Calculated properties

We ran PBEsol on PdNiGeSi [Pm] (-1% uniaxial strain parallel to [100]) and found that its theoretical VBM–CBM gap is 0.0 eV.

When B2PN [P-4m2] is calculated with HSE06, the theoretical minimum vertical band gap is 1.486 eV.